Simulation summary

r2SCAN+rVV10 gives ThLaRb₂S₄ in P2/m, monoclinic an absorptive part ε2 of the interband dielectric function averaged from 800 to 2500 nm of 1.6.